Relaxed structures from a DFT study of W on Ga's site in Ga3AlAs4 (P-43m)

They can include metastable forms and reference structures, such as a clean host or a free molecule. Learned potentials proposed many of the starting structures, and made any amorphous part.

A periodic cell (Al12As48Ga35W, atomic moments summing to 0.9 μB), relaxed in r2SCAN:
96
Lattice="5.6712 11.3425 5.6712 5.6712 5.6712 -11.3425 -5.6712 11.3425 -5.6712" pbc="T T T"
As 1.404 18.438 -15.59
Ga -0.002 14.177 -14.176
As 4.249 12.756 -12.753
As 1.419 15.589 -12.757
Ga 2.836 14.178 -11.334
Al 0.019 17.009 -11.336
Al 5.671 17.012 -11.34
Ga 2.846 19.848 -11.333
As 4.257 9.923 -9.918
As 1.405 12.764 -9.93
As -1.417 15.602 -9.933
As 4.256 15.6 -9.922
As 1.42 18.431 -9.917
As 7.084 18.429 -9.922
As 4.261 21.271 -9.922
W 5.665 8.512 -8.507
Ga -2.833 11.346 -8.504
Ga 2.818 11.355 -8.501
Ga -0.004 14.182 -8.509
Ga 5.671 14.179 -8.503
Ga 2.834 17.011 -8.501
Ga 5.672 19.849 -8.503
Ga 2.833 22.682 -8.506
Ga 8.504 22.681 -8.504
As 4.26 7.091 -7.094
As 1.407 9.926 -7.086
As 7.076 9.92 -7.097
As -1.409 12.757 -7.088
As 4.249 12.764 -7.086
As 1.407 15.6 -7.086
As 7.086 15.599 -7.085
As 4.254 18.431 -7.088
As 9.92 18.43 -7.091
As 1.412 21.269 -7.087
As 7.08 21.273 -7.083
As 4.246 24.105 -7.088
Ga -2.832 8.51 -5.665
Ga 2.822 8.51 -5.661
Al 0.002 11.341 -5.666
Al 5.653 11.346 -5.666
Ga -2.822 14.182 -5.677
Ga 2.829 14.18 -5.673
Ga 8.503 14.174 -5.671
Al -0.003 17.019 -5.668
Al 5.667 17.012 -5.671
Al 11.321 17.007 -5.675
Ga 2.833 19.849 -5.674
Ga 8.491 19.843 -5.675
Al 5.661 22.688 -5.671
As 1.408 7.083 -4.25
As 1.416 12.759 -4.253
As 7.082 12.753 -4.256
As -1.409 15.601 -4.254
As 4.25 15.596 -4.256
As 9.918 15.59 -4.253
As 1.416 18.434 -4.252
As 7.075 18.426 -4.253
As 4.249 21.269 -4.256
As -1.412 9.926 -4.248
As 4.248 9.929 -4.248
Ga -0.001 2.837 -2.831
Ga 2.835 5.672 -2.837
Ga -0.001 8.502 -2.828
Ga 5.668 8.507 -2.836
Ga -2.829 11.338 -2.828
Ga 2.828 11.34 -2.829
Ga 0.003 14.179 -2.833
Ga 5.664 14.175 -2.838
Ga -2.823 17.025 -2.837
Ga 2.834 17.013 -2.835
Ga 8.49 17 -2.835
Ga 5.664 19.849 -2.836
Ga 0.005 19.855 -2.83
As 1.419 4.256 -1.417
As 4.251 7.088 -1.416
As 1.413 9.92 -1.411
As -1.409 12.759 -1.412
As 4.25 12.758 -1.416
As 1.416 15.6 -1.413
As 7.072 15.594 -1.41
As -1.407 18.435 -1.411
As 4.249 18.43 -1.415
As 1.419 21.277 -1.408
Al 0.013 5.678 -0.003
Ga 2.838 8.508 0.005
Al 5.67 11.345 0
Ga 2.831 14.176 0.003
Ga 8.5 14.179 0.001
Al 0.006 17.017 0.006
Al 5.66 17.013 0.005
As 1.417 7.093 1.418
As 4.26 9.928 1.418
As 7.085 12.76 1.421
As 4.249 15.593 1.419
As 1.421 18.434 1.421
Ga 2.834 11.338 2.834

A periodic cell (Al6As24Ga17W, charge +2, net moment 1 μB), relaxed in HSE06:
48
Lattice="-5.6712 -5.6712 5.6712 -5.6712 5.6712 5.6712 -5.6712 0 -11.3425" pbc="T T T"
As -7.06 1.399 -7.133
Ga -8.472 -2.783 -5.709
Al -11.307 0.014 -5.698
Al -5.604 -0.013 -5.662
Ga -8.525 2.894 -5.644
As -7.062 -1.414 -4.269
As -9.908 1.413 -4.27
As -9.952 -4.261 -4.199
As -12.751 -1.413 -4.222
Ga -8.445 0.035 -2.886
W -11.342 -2.82 -2.828
Ga -14.22 0.034 -2.79
Ga -2.827 -0.017 -2.841
Ga -11.329 2.842 -2.843
As -9.918 -1.409 -1.454
As -4.24 -1.426 -1.424
As -12.755 1.421 -1.413
As -7.075 1.415 -1.418
As -9.908 4.233 -1.416
Ga -8.455 -2.898 0.023
Al -11.364 0.016 0.019
Al -5.659 -0.011 -0.023
Al -0.05 -0.008 -0.015
Ga -8.488 2.82 0.007
As -9.913 -4.25 1.427
As -12.731 -1.424 1.429
As -7.084 -1.406 1.396
As -9.904 1.399 1.409
As -4.272 1.412 1.42
As -7.082 4.245 1.416
Ga -5.675 -2.841 2.808
Ga -8.496 -0.016 2.831
Ga -2.859 -0.038 2.778
Ga -11.308 2.83 2.818
Ga -5.687 2.827 2.841
Ga -11.317 -2.841 2.854
Ga -14.138 -0.035 2.885
As -7.08 -4.252 4.231
As -4.264 -1.426 4.241
As -12.72 1.412 4.238
As -9.912 -1.404 4.265
As -7.091 1.4 4.256
As -4.273 4.26 4.26
Ga -8.541 -2.899 5.631
Al -11.339 -0.01 5.684
Ga -8.51 2.819 5.658
As -9.921 1.412 7.083
As -7.085 4.233 7.079

A periodic cell (Al6As24Ga17W, charge +1, net moment 2 μB), relaxed in HSE06:
48
Lattice="-5.6712 -5.6712 5.6712 -5.6712 5.6712 5.6712 -5.6712 0 -11.3425" pbc="T T T"
As -7.103 1.403 -7.082
Ga -8.485 -2.805 -5.695
Al -11.323 0.022 -5.687
Al -5.637 -0.009 -5.658
Ga -8.528 2.864 -5.646
As -9.915 -4.262 -4.252
As -7.08 -1.415 -4.255
As -9.925 1.42 -4.249
Ga -8.476 0.024 -2.859
W -11.345 -2.83 -2.83
Ga -2.832 -0.011 -2.836
Ga -11.341 2.848 -2.834
As -9.911 -1.41 -1.403
As -4.249 -1.419 -1.416
As -12.758 1.424 -1.417
As -7.078 1.418 -1.417
As -9.918 4.244 -1.41
Ga -8.472 -2.868 0.025
Al -11.359 0.023 0.018
Al -5.668 -0.007 -0.006
Al -0.033 -0.007 -0.011
Ga -8.494 2.828 0.001
As -9.916 -4.254 1.427
As -12.75 -1.416 1.42
As -7.085 -1.41 1.417
As -9.912 1.416 1.417
As -4.269 1.417 1.419
As -7.087 4.252 1.416
Ga -11.331 -2.835 2.838
Ga -5.674 -2.837 2.829
Ga -8.503 -0.006 2.835
Ga -2.857 -0.027 2.802
Ga -11.325 2.837 2.832
Ga -5.681 2.839 2.838
Ga -14.153 -0.023 2.87
As -7.091 -4.252 4.242
As -9.924 -1.409 4.253
As -4.262 -1.417 4.254
As -12.738 1.418 4.253
As -7.093 1.415 4.251
As -4.261 4.26 4.259
Ga -8.537 -2.869 5.642
Al -11.342 -0.006 5.677
Ga -8.511 2.828 5.665
As -7.102 -1.412 7.076
As -9.928 1.418 7.085
As -7.091 4.242 7.082
Ga -8.532 0.025 8.53

A periodic cell (Al6As24Ga17W, net moment 1 μB), relaxed in HSE06:
48
Lattice="-5.6712 -5.6712 5.6712 -5.6712 5.6712 5.6712 -5.6712 0 -11.3425" pbc="T T T"
Ga -8.505 -0.017 -8.502
As -7.085 1.411 -7.082
Ga -8.483 -2.829 -5.688
Al -11.325 0.006 -5.674
Al -5.644 -0.008 -5.673
Ga -8.515 2.842 -5.663
As -9.917 -4.251 -4.262
As -12.749 -1.421 -4.253
As -7.07 -1.414 -4.262
As -9.917 1.415 -4.251
As -12.755 4.245 -4.257
W -11.342 -2.846 -2.836
Ga -8.48 0.008 -2.841
Ga -2.825 -0.011 -2.84
Ga -11.333 2.834 -2.838
As -9.922 -1.423 -1.43
As -4.246 -1.423 -1.417
As -12.75 1.415 -1.425
As -7.063 1.423 -1.429
As -9.911 4.246 -1.42
Ga -8.485 -2.845 -0.005
Al -11.344 0.003 -0.005
Al -5.664 -0.005 -0.004
Al -0.011 -0.005 -0.003
Ga -8.495 2.824 -0.008
As -9.902 -4.261 1.41
As -12.742 -1.423 1.41
As -7.083 -1.42 1.414
As -9.919 1.412 1.413
As -4.251 1.404 1.415
As -7.076 4.247 1.408
Ga -11.317 -2.838 2.822
Ga -5.674 -2.839 2.837
Ga -14.164 -0.013 2.824
Ga -8.499 -0.006 2.829
Ga -11.333 2.832 2.833
Ga -5.663 2.83 2.831
As -12.745 1.405 4.249
As -7.079 1.41 4.249
As -7.089 -4.259 4.251
As -9.913 -1.42 4.25
As -4.258 -1.423 4.257
As -4.258 4.258 4.256
Ga -8.51 -2.846 5.666
Al -11.333 -0.003 5.667
Ga -8.5 2.825 5.669
As -9.928 1.419 7.089
Ga -8.514 0.007 8.504

A periodic cell (Al6As24Ga17W, charge +3), relaxed in HSE06:
48
Lattice="-5.6712 -5.6712 5.6712 -5.6712 5.6712 5.6712 -5.6712 0 -11.3425" pbc="T T T"
As -7.053 1.455 -7.124
Ga -8.447 -2.751 -5.729
Al -11.298 0.03 -5.702
Al -5.585 -0.014 -5.647
Ga -8.559 2.919 -5.618
As -7.057 -1.407 -4.264
As -9.92 1.414 -4.256
As -9.966 -4.207 -4.21
As -12.749 -1.439 -4.226
Ga -8.436 0.049 -2.896
W -11.344 -2.813 -2.829
Ga -2.832 -0.026 -2.836
Ga -11.337 2.845 -2.839
Ga -5.665 2.828 -2.812
As -9.934 -1.433 -1.437
As -4.247 -1.421 -1.417
As -12.759 1.42 -1.417
As -7.08 1.411 -1.402
As -9.918 4.229 -1.412
Al -11.384 0.032 0.033
Al -5.665 -0.019 -0.011
Al -0.083 -0.011 -0.025
Ga -8.491 2.82 0.015
Ga -8.441 -2.904 0.052
As -9.917 -4.242 1.44
As -12.747 -1.413 1.434
As -7.082 -1.406 1.413
As -9.903 1.397 1.411
As -4.285 1.425 1.426
As -7.09 4.249 1.416
Ga -2.878 -0.047 2.748
Ga -5.669 -2.842 2.81
Ga -8.504 -0.02 2.837
Ga -11.299 2.832 2.821
Ga -5.707 2.829 2.846
Ga -14.126 -0.045 2.926
As -7.092 -4.239 4.23
As -4.263 -1.415 4.243
As -12.721 1.43 4.246
As -9.927 -1.405 4.257
As -7.102 1.397 4.262
As -4.289 4.264 4.266
Ga -8.572 -2.906 5.614
Al -11.347 -0.017 5.681
Ga -8.519 2.82 5.654
As -9.928 1.411 7.072
As -7.088 4.227 7.081
Ga -8.576 0.05 8.57

A periodic cell (Al6As24Ga17W, charge -3), relaxed in HSE06 with forces of up to 0.25 eV/Å left:
48
Lattice="-5.6712 -5.6712 5.6712 -5.6712 5.6712 5.6712 -5.6712 0 -11.3425" pbc="T T T"
As -7.272 1.29 -6.933
Al -11.304 -5.625 -5.652
Ga -8.49 -2.873 -5.663
Al -5.661 -0.016 -5.652
Ga -8.535 2.909 -5.658
Al -11.341 -0.008 -5.629
As -12.743 4.264 -4.259
As -9.964 -4.162 -4.211
As -12.587 -1.51 -4.166
As -7.088 -1.412 -4.241
As -9.919 1.435 -4.239
Ga -5.69 -2.834 -2.829
Ga -8.539 -0.023 -2.791
Ga -2.828 0.008 -2.842
Ga -11.342 2.816 -2.823
W -11.488 -3.073 -2.674
As -10.014 -1.527 -1.533
As -4.258 -1.407 -1.406
As -12.748 1.39 -1.445
As -7.062 1.456 -1.439
As -9.916 4.269 -1.429
Ga -8.521 -2.782 -0.065
Al -11.292 -0.034 -0.078
Al -5.666 0.042 -0.002
Ga -8.506 2.845 -0.015
As -9.897 -4.248 1.394
As -12.72 -1.395 1.401
As -7.089 -1.397 1.403
As -9.946 1.425 1.404
As -4.231 1.428 1.406
As -7.067 4.269 1.39
Ga -11.306 -2.825 2.816
Ga -5.69 -2.83 2.846
Ga -2.881 -0.052 2.826
Ga -14.186 0.031 2.766
Ga -8.487 0.053 2.813
Ga -5.648 2.847 2.821
As -9.89 -1.39 4.236
As -7.052 1.43 4.247
As -7.109 -4.244 4.267
As -4.281 -1.443 4.281
As -12.758 1.404 4.26
Ga -8.448 -2.751 5.714
Al -11.315 0.029 5.655
Ga -8.49 2.847 5.664
As -9.924 1.446 7.091
Ga -8.444 -0.04 8.419
As -9.932 -1.372 9.906

A periodic cell (Al6As24Ga17W, charge -2, net moment 5 μB), relaxed in HSE06:
48
Lattice="-5.6712 -5.6712 5.6712 -5.6712 5.6712 5.6712 -5.6712 0 -11.3425" pbc="T T T"
Ga -8.51 -0.034 -8.462
As -9.936 -1.461 -7.055
As -7.106 1.367 -7.076
Ga -8.489 -2.893 -5.66
Al -5.692 -0.014 -5.683
Ga -8.504 2.775 -5.7
As -9.883 -4.304 -4.283
As -4.235 1.397 -4.281
As -12.745 4.258 -4.252
As -7.08 -1.443 -4.243
As -9.929 1.393 -4.248
W -11.331 -2.836 -2.845
Ga -5.674 -2.843 -2.819
Ga -8.493 -0.011 -2.82
Ga -2.827 -0.007 -2.845
Ga -11.333 2.808 -2.843
As -9.871 -1.397 -1.393
As -4.251 -1.413 -1.41
As -12.737 1.393 -1.439
As -7.049 1.439 -1.433
As -9.919 4.259 -1.435
Ga -8.491 -2.812 -0.006
Al -16.974 -0.013 -0.003
Al -11.308 -0.02 -0.028
Al -5.662 0.014 0.007
Ga -8.504 2.839 -0.022
As -12.728 -1.463 1.365
As -7.068 -1.404 1.44
As -9.93 1.435 1.415
As -4.22 1.399 1.41
As -7.073 4.258 1.393
Ga -11.312 -2.834 2.796
Ga -14.151 -0.034 2.775
Ga -8.495 0.034 2.829
Ga -5.646 2.83 2.801
Ga -5.681 -2.836 2.858
As -9.924 -1.403 4.219
As -12.771 1.401 4.246
As -7.059 1.437 4.24
As -4.242 4.228 4.23
As -7.087 -4.275 4.263
Al -11.334 0.013 5.649
Ga -8.501 -2.813 5.66
Al -5.683 -0.021 5.684
Ga -8.489 2.84 5.674
As -7.122 -1.396 7.048
As -9.943 1.439 7.084
Ga -8.502 -0.01 8.473

A periodic cell (Al6As24Ga17W, charge -1, net moment 2 μB), relaxed in HSE06:
48
Lattice="-5.6712 -5.6712 5.6712 -5.6712 5.6712 5.6712 -5.6712 0 -11.3425" pbc="T T T"
As -7.085 -1.401 -9.919
Ga -8.525 -0.007 -8.48
As -7.163 1.403 -7
Al -11.338 -5.657 -5.673
Ga -8.464 -2.837 -5.708
Al -11.338 -0.011 -5.652
Al -5.669 -0.001 -5.657
Ga -8.552 2.848 -5.631
As -9.884 -4.222 -4.305
As -12.696 -1.458 -4.228
As -7.083 -1.418 -4.25
As -9.941 1.411 -4.227
W -11.364 -2.959 -2.803
Ga -5.671 -2.836 -2.835
Ga -8.513 -0.014 -2.812
Ga -2.834 -0.001 -2.837
Ga -11.342 2.834 -2.832
As -9.962 -1.454 -1.454
As -4.259 -1.411 -1.409
As -12.74 1.405 -1.444
As -7.077 1.436 -1.432
As -9.923 4.274 -1.426
Ga -8.505 -2.815 -0.02
Al -11.335 -0.015 -0.027
Al -5.677 0.018 0.001
Ga -8.506 2.846 -0.014
As -9.906 -4.252 1.409
As -12.744 -1.417 1.41
As -7.091 -1.409 1.416
As -9.928 1.42 1.406
As -4.253 1.416 1.417
As -7.079 4.26 1.407
Ga -11.321 -2.828 2.824
Ga -5.687 -2.836 2.844
Ga -14.168 0.011 2.8
Ga -8.501 0.019 2.832
Ga -5.664 2.842 2.835
As -7.106 -4.254 4.259
As -9.914 -1.406 4.251
As -4.269 -1.428 4.262
As -12.751 1.41 4.257
As -7.074 1.423 4.26
Ga -8.497 -2.809 5.687
Al -11.33 0.015 5.669
Ga -8.501 2.844 5.677
As -9.926 1.432 7.097
Ga -8.485 -0.021 8.47
As -9.927 -1.405 9.925

A periodic cell (Al6As24Ga17W, charge -1), relaxed in HSE06 with forces of up to 0.11 eV/Å left:
48
Lattice="-5.6712 -5.6712 5.6712 -5.6712 5.6712 5.6712 -5.6712 0 -11.3425" pbc="T T T"
As -7.089 -1.414 -9.922
Ga -8.509 -0.004 -8.482
As -9.93 -1.419 -7.072
As -7.088 1.428 -7.087
Ga -8.491 -2.848 -5.674
Al -5.681 0 -5.673
Ga -8.519 2.825 -5.666
As -9.927 -4.24 -4.251
As -12.745 -1.432 -4.239
As -7.077 -1.419 -4.249
As -9.931 1.414 -4.243
W -11.343 -2.85 -2.836
Ga -5.676 -2.837 -2.821
Ga -8.503 -0.004 -2.824
Ga -2.832 -0.001 -2.837
Ga -11.341 2.837 -2.834
As -9.943 -1.434 -1.433
As -4.253 -1.413 -1.41
As -12.749 1.414 -1.425
As -7.073 1.428 -1.426
As -9.921 4.258 -1.417
Ga -8.504 -2.82 -0.007
Al -17.002 0.001 0.006
Al -11.326 0.004 -0.006
Al -5.674 0.005 0.004
Ga -8.505 2.836 -0.008
As -9.912 -4.262 1.409
As -12.751 -1.417 1.405
As -7.085 -1.42 1.425
As -9.926 1.428 1.426
As -4.248 1.408 1.408
As -7.08 4.256 1.411
Ga -11.331 -2.835 2.813
Ga -14.174 -0.001 2.811
Ga -8.505 0.003 2.833
Ga -5.658 2.834 2.824
Ga -5.677 -2.833 2.855
As -9.925 -1.42 4.243
As -7.082 1.425 4.244
As -7.095 -4.261 4.259
As -12.758 1.407 4.263
As -4.262 4.254 4.254
Ga -8.503 -2.819 5.672
Al -11.334 0.004 5.668
Al -5.683 0.003 5.68
Ga -8.503 2.836 5.676
As -9.934 1.429 7.096
Ga -8.507 -0.002 8.495

A periodic cell (Al6As24Ga17W, net moment 3 μB), relaxed in HSE06:
48
Lattice="-5.6712 -5.6712 5.6712 -5.6712 5.6712 5.6712 -5.6712 0 -11.3425" pbc="T T T"
As -7.08 -1.399 -9.921
As -7.189 1.419 -7.001
Ga -8.443 -2.817 -5.728
Al -11.34 -0.012 -5.657
Al -5.668 0.011 -5.663
Ga -8.57 2.859 -5.612
As -9.843 -4.223 -4.32
As -7.071 -1.418 -4.256
As -12.745 -1.442 -4.237
As -9.947 1.408 -4.228
W -11.357 -2.948 -2.816
Ga -8.492 -0.004 -2.841
Ga -2.835 -0.005 -2.837
Ga -11.342 2.84 -2.834
As -9.924 -1.439 -1.444
As -4.252 -1.416 -1.41
As -12.733 1.406 -1.441
As -7.082 1.425 -1.428
As -9.928 4.274 -1.423
Ga -8.494 -2.84 0
Al -11.335 -0.014 -0.018
Al -5.673 0.008 -0.004
Ga -8.508 2.842 -0.012
As -9.915 -4.251 1.418
As -12.747 -1.415 1.414
As -7.087 -1.409 1.414
As -9.923 1.415 1.405
As -4.261 1.419 1.417
As -7.085 4.256 1.409
Ga -11.329 -2.83 2.833
Ga -5.678 -2.836 2.836
Ga -14.158 0.003 2.83
Ga -8.501 0.011 2.834
Ga -2.858 -0.007 2.837
Ga -11.331 2.834 2.834
Ga -5.677 2.838 2.837
As -7.096 -4.253 4.25
As -9.918 -1.405 4.255
As -4.264 -1.423 4.258
As -12.746 1.417 4.255
As -7.081 1.416 4.264
As -4.268 4.261 4.259
Al -5.67 -5.65 5.67
Ga -8.514 -2.838 5.667
Al -11.336 0.007 5.674
Ga -8.499 2.841 5.68
As -9.922 1.421 7.095
Ga -8.509 -0.008 8.508

A periodic cell (Al6As24Ga17W, charge +2, net moment 1 μB), relaxed in DD-RSH-CAM with forces of up to 0.15 eV/Å left:
48
Lattice="-5.6712 -5.6712 5.6712 -5.6712 5.6712 5.6712 -5.6712 0 -11.3425" pbc="T T T"
As -7.042 1.395 -7.131
Ga -8.476 -2.79 -5.702
Al -11.304 0.016 -5.7
Al -5.601 -0.014 -5.66
Ga -8.521 2.888 -5.651
As -7.058 -1.414 -4.273
As -9.908 1.409 -4.272
As -9.97 -4.264 -4.201
As -12.734 -1.409 -4.226
Ga -8.448 0.027 -2.885
W -11.343 -2.818 -2.828
Ga -14.217 0.026 -2.792
Ga -2.827 -0.014 -2.841
Ga -11.329 2.841 -2.843
As -9.935 -1.406 -1.45
As -4.243 -1.422 -1.421
As -12.754 1.417 -1.411
As -7.075 1.41 -1.417
As -9.91 4.237 -1.417
Ga -8.459 -2.894 0.015
Al -11.366 0.018 0.021
Al -5.66 -0.011 -0.022
Al -0.053 -0.008 -0.016
Ga -8.488 2.822 0.005
As -9.914 -4.248 1.424
As -12.731 -1.424 1.425
As -7.083 -1.405 1.391
As -9.906 1.397 1.406
As -4.276 1.409 1.418
As -7.079 4.249 1.414
Ga -5.674 -2.84 2.806
Ga -8.496 -0.016 2.831
Ga -2.858 -0.034 2.782
Ga -11.307 2.83 2.818
Ga -5.688 2.827 2.842
Ga -11.318 -2.84 2.856
Ga -14.139 -0.03 2.88
As -7.079 -4.25 4.235
As -4.264 -1.427 4.245
As -12.716 1.41 4.24
As -9.912 -1.402 4.27
As -7.089 1.398 4.26
As -4.276 4.261 4.264
Ga -8.537 -2.895 5.639
Al -11.338 -0.01 5.684
Ga -8.51 2.821 5.659
As -9.921 1.407 7.081
As -7.083 4.237 7.08

A periodic cell (Al6As24Ga17W, charge +1, net moment 2 μB), relaxed in DD-RSH-CAM:
48
Lattice="-5.6712 -5.6712 5.6712 -5.6712 5.6712 5.6712 -5.6712 0 -11.3425" pbc="T T T"
As -7.09 1.413 -7.085
Ga -8.485 -2.807 -5.691
Al -11.322 0.018 -5.685
Al -5.638 -0.003 -5.664
Ga -8.525 2.864 -5.651
As -7.07 -1.411 -4.262
As -9.927 1.418 -4.256
As -9.928 -4.249 -4.249
As -4.249 1.415 -4.249
Ga -8.478 0.02 -2.864
W -11.346 -2.826 -2.827
Ga -14.201 0.019 -2.808
Ga -2.833 -0.012 -2.837
Ga -11.34 2.844 -2.836
As -9.923 -1.407 -1.413
As -4.251 -1.418 -1.41
As -12.754 1.421 -1.414
As -7.079 1.412 -1.415
As -9.922 4.249 -1.409
Ga -8.484 -2.865 0.014
Al -11.36 0.018 0.014
Al -5.67 -0.007 -0.006
Al -0.029 0 -0.004
Ga -8.501 2.825 0.001
As -12.75 -1.412 1.42
As -7.086 -1.414 1.409
As -9.921 1.408 1.416
As -4.267 1.412 1.412
As -7.084 4.252 1.41
Ga -11.334 -2.837 2.84
Ga -5.673 -2.838 2.83
Ga -8.503 -0.01 2.835
Ga -2.849 -0.018 2.807
Ga -11.328 2.836 2.835
Ga -5.678 2.835 2.834
Ga -14.162 -0.014 2.865
As -7.088 -4.256 4.248
As -9.924 -1.412 4.259
As -4.261 -1.414 4.255
As -12.739 1.412 4.257
As -7.086 1.409 4.254
As -4.27 4.262 4.264
Ga -8.524 -2.863 5.653
Al -11.34 -0.007 5.677
Ga -8.507 2.825 5.667
As -7.086 -1.41 7.086
As -9.928 1.412 7.085
As -7.087 4.248 7.081

A periodic cell (Al6As24Ga17W, net moment 1 μB), relaxed in DD-RSH-CAM:
48
Lattice="-5.6712 -5.6712 5.6712 -5.6712 5.6712 5.6712 -5.6712 0 -11.3425" pbc="T T T"
Ga -8.503 -0.017 -8.5
As -7.076 1.412 -7.085
Ga -8.487 -2.83 -5.685
Al -11.325 0.005 -5.672
Al -5.645 -0.007 -5.674
Ga -8.511 2.841 -5.666
As -9.927 -4.25 -4.258
As -12.741 -1.422 -4.25
As -7.069 -1.411 -4.264
As -9.918 1.414 -4.256
As -12.752 4.248 -4.259
W -11.342 -2.845 -2.835
Ga -8.483 0.006 -2.84
Ga -2.825 -0.011 -2.84
Ga -11.333 2.834 -2.838
As -9.93 -1.424 -1.433
As -4.249 -1.42 -1.414
As -12.749 1.413 -1.421
As -7.061 1.42 -1.427
As -9.914 4.249 -1.418
Ga -8.489 -2.845 -0.009
Al -11.343 0.002 -0.007
Al -5.664 -0.004 -0.005
Al -0.01 -0.004 -0.002
Ga -8.495 2.824 -0.009
As -9.906 -4.264 1.407
As -12.738 -1.421 1.408
As -7.082 -1.417 1.408
As -9.922 1.409 1.41
As -4.253 1.4 1.414
As -7.073 4.249 1.406
Ga -11.316 -2.838 2.823
Ga -5.676 -2.839 2.836
Ga -14.166 -0.013 2.822
Ga -8.499 -0.006 2.829
Ga -11.333 2.832 2.832
Ga -5.662 2.831 2.832
As -12.744 1.402 4.249
As -7.086 -4.262 4.254
As -9.914 -1.417 4.256
As -4.262 -1.421 4.259
As -7.076 1.407 4.252
Ga -8.507 -2.846 5.669
Al -11.334 -0.002 5.668
Ga -8.5 2.825 5.67
As -9.93 1.417 7.087
Ga -8.511 0.006 8.504
As -9.93 -1.41 9.93

A periodic cell (Al6As24Ga17W, charge +3), relaxed in DD-RSH-CAM:
48
Lattice="-5.6712 -5.6712 5.6712 -5.6712 5.6712 5.6712 -5.6712 0 -11.3425" pbc="T T T"
As -7.041 1.456 -7.126
Ga -8.451 -2.756 -5.724
Al -11.297 0.029 -5.701
Al -5.585 -0.012 -5.648
Ga -8.555 2.915 -5.623
As -7.055 -1.405 -4.268
As -9.919 1.41 -4.259
As -9.978 -4.205 -4.209
As -12.738 -1.44 -4.227
Ga -8.439 0.043 -2.893
W -11.344 -2.811 -2.827
Ga -2.831 -0.023 -2.836
Ga -11.337 2.843 -2.839
Ga -5.667 2.829 -2.81
As -9.945 -1.433 -1.436
As -4.248 -1.418 -1.416
As -12.759 1.417 -1.414
As -7.08 1.406 -1.399
As -9.921 4.234 -1.412
Ga -8.445 -2.901 0.045
Al -11.386 0.032 0.032
Al -5.663 -0.018 -0.011
Al -0.083 -0.01 -0.024
Ga -8.493 2.821 0.012
As -9.92 -4.241 1.437
As -12.746 -1.411 1.431
As -7.081 -1.404 1.407
As -9.904 1.393 1.406
As -4.287 1.422 1.426
As -7.088 4.251 1.414
Ga -5.668 -2.841 2.807
Ga -8.504 -0.023 2.837
Ga -2.875 -0.043 2.754
Ga -11.299 2.832 2.818
Ga -5.708 2.829 2.848
Ga -14.13 -0.039 2.92
As -7.088 -4.238 4.233
As -4.264 -1.414 4.247
As -12.718 1.428 4.246
As -9.929 -1.402 4.263
As -7.101 1.393 4.266
As -4.291 4.267 4.27
Ga -8.568 -2.904 5.62
Al -11.349 -0.016 5.68
Ga -8.518 2.821 5.656
As -9.929 1.406 7.069
As -7.086 4.232 7.082
Ga -8.572 0.044 8.568

A periodic cell (Al6As24Ga17W, charge -3), relaxed in DD-RSH-CAM with forces of up to 0.24 eV/Å left:
48
Lattice="-5.6712 -5.6712 5.6712 -5.6712 5.6712 5.6712 -5.6712 0 -11.3425" pbc="T T T"
As -7.262 1.297 -6.936
Al -11.302 -5.623 -5.651
Ga -8.491 -2.866 -5.666
Al -5.663 -0.016 -5.653
Ga -8.533 2.912 -5.657
Al -11.343 -0.01 -5.624
As -12.74 4.268 -4.263
As -9.963 -4.158 -4.214
As -12.588 -1.511 -4.166
As -7.087 -1.411 -4.24
As -9.924 1.436 -4.242
Ga -5.69 -2.838 -2.827
Ga -8.544 -0.023 -2.795
Ga -2.829 0.009 -2.842
Ga -11.345 2.819 -2.82
W -11.485 -3.07 -2.68
As -10.017 -1.528 -1.536
As -4.259 -1.407 -1.406
As -12.748 1.386 -1.437
As -7.061 1.447 -1.44
As -9.918 4.273 -1.424
Ga -8.524 -2.783 -0.065
Al -11.288 -0.036 -0.078
Al -5.663 0.042 -0.003
Ga -8.505 2.842 -0.018
As -9.902 -4.251 1.389
As -12.715 -1.391 1.401
As -7.086 -1.396 1.397
As -9.948 1.424 1.4
As -4.232 1.426 1.405
As -7.065 4.27 1.388
Ga -11.305 -2.827 2.817
Ga -5.69 -2.833 2.845
Ga -2.878 -0.053 2.828
Ga -14.189 0.029 2.767
Ga -8.487 0.055 2.812
Ga -5.648 2.845 2.822
As -9.892 -1.387 4.239
As -7.108 -4.246 4.271
As -4.287 -1.439 4.284
As -12.759 1.399 4.263
As -7.048 1.425 4.251
Ga -8.45 -2.752 5.715
Al -11.315 0.03 5.656
Ga -8.488 2.845 5.664
As -9.923 1.441 7.089
Ga -8.445 -0.042 8.421
As -9.935 -1.369 9.908

A periodic cell (Al6As24Ga17W, charge -1, net moment 2 μB), relaxed in DD-RSH-CAM:
48
Lattice="-5.6712 -5.6712 5.6712 -5.6712 5.6712 5.6712 -5.6712 0 -11.3425" pbc="T T T"
As -7.081 -1.396 -9.922
Ga -8.523 -0.006 -8.479
As -7.159 1.403 -6.996
Al -11.336 -5.654 -5.671
Ga -8.465 -2.836 -5.709
Al -11.338 -0.012 -5.652
Al -5.67 0 -5.657
Ga -8.552 2.85 -5.631
As -9.891 -4.215 -4.306
As -7.081 -1.416 -4.252
As -12.685 -1.461 -4.226
As -9.944 1.409 -4.231
W -11.367 -2.962 -2.8
Ga -8.515 -0.016 -2.814
Ga -2.834 -0.002 -2.837
Ga -11.342 2.835 -2.833
As -9.97 -1.455 -1.458
As -4.262 -1.41 -1.406
As -12.737 1.402 -1.441
As -7.075 1.432 -1.432
As -9.925 4.278 -1.424
Ga -8.508 -2.815 -0.024
Al -11.334 -0.017 -0.028
Al -5.676 0.019 0.001
Ga -8.507 2.846 -0.015
As -9.908 -4.255 1.406
As -12.741 -1.414 1.409
As -7.09 -1.406 1.411
As -9.931 1.417 1.402
As -4.254 1.413 1.415
As -7.076 4.262 1.404
Ga -11.319 -2.828 2.825
Ga -5.688 -2.836 2.843
Ga -14.172 0.014 2.797
Ga -8.501 0.019 2.832
Ga -11.343 2.834 2.836
Ga -5.664 2.842 2.835
As -7.103 -4.257 4.263
As -9.914 -1.403 4.256
As -4.273 -1.426 4.263
As -12.751 1.407 4.258
As -7.072 1.42 4.263
Ga -8.494 -2.809 5.69
Al -11.33 0.015 5.67
Ga -8.5 2.844 5.678
As -9.927 1.428 7.097
Ga -8.481 -0.024 8.47
As -9.929 -1.4 9.927
